First-principles data

| Compound | Space group | Case | Method | Remark | Mean electron effective mass [electron masses] |
|---|---|---|---|---|---|
| LaBiAl2O6 | R32 | +3.38% shear strain between [1-100] and [0001] | DFT-PBEsol | doubtful: the cells may differ in a second way, such as a distortion that only some of them made, so their differences needn't come from the stated change | 0.34 |
| Ge3Cl8 | P21/c | - | DFT (LDA) | doubtful | 1.50 |
| Ca6Sb3Br2Cl | P31m | - | DFT-r2SCAN | - | 0.35 |
| Sb2S3 | - | sheet, +2% uniaxial strain in its plane, at right angles to a shortest lattice vector, other dimensions held | DFT-r2SCAN | - | 0.22 |